First-principles data

formula, symmetry, system, experiment, functional, result
PdFe, Pm-3m, on the lattice of CoFe, "unstrained PdFe (CuAuI type, P4/mmm): ordered moment 2.85 μB (for Fe)", PBE, DOS within ~0.2 eV of EF 1.282 states/eV per atom; mean Fermi speed 3.129 10⁵ m/s; spin polarization near the Fermi level -83.84 %; maximum local spin moment 2.839 μB
Ge₂Ga₂Te₅, P3̄m1, -, -, r²SCAN, DOS within ~0.2 eV of EF 0.335 states/eV per atom
AuO₂, Fmmm, +1.5% equibiaxial strain in (001), -, rev-vdW-DF2, DOS within ~0.2 eV of EF 0.816 states/eV per atom; mean Fermi speed 2.371 10⁵ m/s; strain energy 3.528 meV/atom; avg. in-plane stress (+ = tension) 2.450 GPa
2H-NbS2, P63/mmc, -, -, GFN1-xTB (tight binding), DOS within ~0.2 eV of EF 1.459 states/eV per atom